Simulation summary

[DFT (PBE)] Zr4CoAu (space group I422): electronic density of states near the Fermi level (within about 0.2 eV) = 1.289 states/eV per atom, Hill-averaged shear modulus G_H = 22.02 GPa, VRH Young's modulus = 62.41 GPa, elastic constant C11 = 167.9 GPa, elastic constant C12 = 128.3 GPa, elastic constant C13 = 89.74 GPa
[r2SCAN meta-GGA] ordered PdGe0.5Si0.5(100) (space group Pmn21), 6.9 Å slab: electronic density of states near the Fermi level (within about 0.2 eV) = 0.338 states/eV per atom
[r2SCAN meta-GGA] TiCd(100) (space group P4/nmm), 5.7 Å slab: electronic density of states near the Fermi level (within about 0.2 eV) = 1.067 states/eV per atom
[PW91] Al2Cu (space group Immm): electronic density of states near the Fermi level (within about 0.2 eV) = 0.339 states/eV per atom, Fermi velocity averaged over the Fermi surface = 10.88 10⁵ m/s
[r2SCAN meta-GGA] NaCu4Sb2(11-20) (space group R-3m), 10.7 Å slab: electronic density of states near the Fermi level (within about 0.2 eV) = 0.394 states/eV per atom
[revPBE] AsP, (11-20) film, ca. 9 Å thick, outermost arsenic exchanged for antimony (remark: doubtful: the cells may differ in a second way, such as a distortion that only some of them made, so their differences needn't come from the stated change): electronic density of states near the Fermi level (within about 0.2 eV) = 0.127 states/eV per atom
[DFT (PBEsol)] LaRu2Si2 (space group I4/mmm): electronic density of states near the Fermi level (within about 0.2 eV) = 0.445 states/eV per atom
[DFT (PBE)] Cu3Au-type MnNi3(111), 4.1 Å slab: electronic density of states near the Fermi level (within about 0.2 eV) = 1.115 states/eV per atom, near-E_F spin polarization = -59.47 %, maximum local spin moment = 3.661 μ_B
[DFT (PBE)] Ta (space group Im-3m), (001) surface, 5.0 Å film: electronic density of states near the Fermi level (within about 0.2 eV) = 0.810 states/eV per atom
[r²SCAN+rVV10] ordered W0.6Mo0.4, (100) film, film thickness ~13 Å, {211}-oriented with respect to the parent cubic axes, Nb in place of the outermost W: electronic density of states near the Fermi level (within about 0.2 eV) = 0.706 states/eV per atom
[PBE+D3(BJ)] AuInSn (space group R-3m), (0001) surface, 22.9 Å film: electronic density of states near the Fermi level (within about 0.2 eV) = 0.391 states/eV per atom
[WC] bcc Mo(110), 11.2 Å slab: electronic density of states near the Fermi level (within about 0.2 eV) = 0.835 states/eV per atom
[DFT (PBE)] SrNi2Ge2 (space group I4/mmm): electronic density of states near the Fermi level (within about 0.2 eV) = 0.628 states/eV per atom
[rev-vdW-DF2] Y2BiO2 (space group I4/mmm): electronic density of states near the Fermi level (within about 0.2 eV) = 0.127 states/eV per atom
[DFT (PBEsol)] Ta3CN2 (space group Cm), (010) surface, 8.9 Å film: electronic density of states near the Fermi level (within about 0.2 eV) = 0.461 states/eV per atom
[AM05] Zr4CN3 (space group R-3m): electronic density of states near the Fermi level (within about 0.2 eV) = 0.310 states/eV per atom
[r2SCAN meta-GGA] ordered CoSi0.25Ge0.75 (space group Cm): electronic density of states near the Fermi level (within about 0.2 eV) = 0.472 states/eV per atom
[revPBE] FeSnAs (space group Pmn21), (100) surface, 7.5 Å film (remark: doubtful): electronic density of states near the Fermi level (within about 0.2 eV) = 0.599 states/eV per atom
[DFT (PBEsol)] Sc3CoC4 (space group Immm), (010) surface, 8.6 Å film: electronic density of states near the Fermi level (within about 0.2 eV) = 0.704 states/eV per atom
[DFT (PBE)] Ru3Pt(100) (space group Imm2), 8.1 Å slab: electronic density of states near the Fermi level (within about 0.2 eV) = 1.490 states/eV per atom
[WC] ordered Hf0.5Ti0.5N (space group Pmmn): electronic density of states near the Fermi level (within about 0.2 eV) = 0.370 states/eV per atom
[DFT (PBE)] Mg5Ge(10-10) (space group R32), 6.3 Å slab: electronic density of states near the Fermi level (within about 0.2 eV) = 0.464 states/eV per atom
[DFT (PBEsol)] PtNi2Si6 (space group P-3m1), (11-20) surface, 7.9 Å film: electronic density of states near the Fermi level (within about 0.2 eV) = 0.259 states/eV per atom
[r2SCAN meta-GGA] TiNbGe2Si2 (space group C2): electronic density of states near the Fermi level (within about 0.2 eV) = 0.263 states/eV per atom
[optB88-vdW] 3R-TaS2 (space group R3m), sheet, N = 2 layers: electronic density of states near the Fermi level (within about 0.2 eV) = 0.774 states/eV per atom
[DFT (PBE)] W2Si3Ge (space group Amm2), (010) surface, 9.1 Å film (remark: doubtful): electronic density of states near the Fermi level (within about 0.2 eV) = 0.483 states/eV per atom
[WC] Mn2CuAl(110) (space group Pmmm), 8.6 Å slab: electronic density of states near the Fermi level (within about 0.2 eV) = 0.767 states/eV per atom, near-E_F spin polarization = -36.96 %, maximum local spin moment = 3.126 μ_B
[optB86b-vdW] fcc Ru(110), 9.3 Å slab: electronic density of states near the Fermi level (within about 0.2 eV) = 1.357 states/eV per atom
[DFT-LDA] VSi2, (0001) film, with a thickness of about 10 Å: electronic density of states near the Fermi level (within about 0.2 eV) = 0.823 states/eV per atom, near-E_F spin polarization = -3.74 %, maximum local spin moment = 0.543 μ_B
[DFT-LDA] Co2PBr (space group P-6m2): electronic density of states near the Fermi level (within about 0.2 eV) = 0.526 states/eV per atom, Fermi velocity averaged over the Fermi surface = 2.128 10⁵ m/s
[DFT (PBEsol)] Si2CGe(11-20) (space group P3m1), 8.6 Å slab: electronic density of states near the Fermi level (within about 0.2 eV) = 0.195 states/eV per atom
[DFT (PBE)] BaNa9(11-20) (space group P-6m2), 3.9 Å slab: electronic density of states near the Fermi level (within about 0.2 eV) = 0.631 states/eV per atom